transition-state theory on RPBE//r²SCAN+rVV10 gives the reaction O-V(NMe2)3* → O-VH(NMe2)2* + MeN=CH2 (β-hydride elimination; following O-H* + V(NMe2)4 → O-V(NMe2)3* + HNMe2; the grafted V is bonded to one O of the surface) on α-cristobalite SiO2(101) surface with a single-silanol density of 4.9 nm⁻² (1.63 nm² cell) (remark: not checked against measurements; the products lie above the transition state; the reference surface isn't in its lowest form) a log10 of the rate constant in s⁻¹ from the start of the path at 100 °C of -19.0, a log10 of the rate constant in s⁻¹ from the start of the path at 200 °C of -12.3, a log10 of the rate constant in s⁻¹ from the start of the path at 300 °C of -8.0 and a log10 of the rate constant in s⁻¹ from the start of the path at 400 °C of -4.9.